Simulation summary

* Ga2AlN3 [P6_3mc, hexagonal], point defect Pb_Ga (site 1 of 2), 1 out of 12: GGA-PBE substitution energy 4.24 eV